First-principles data

## half-Heusler TiPtGe in F-43m, Ru substituting for Ge, 1 in 8
DFT (LDA) results
remark: doubtful: it includes the strain energy of another functional's geometry
substitution energy: 4.14 eV

## Ga7AlGe4O20 in P2
DFT-HSE06 results
median energy of the optical transitions: 12.49 eV

## CaAuIn in Pnma
DFT-PBEsol results
calculated band gap: 0.00 eV

## Ta3WMo2, (100) film, about 9 Å thick (on the ordered crystal's own axes), with Cr for the outermost Mo
DFT-r2SCAN results
calculated band gap: 0.00 eV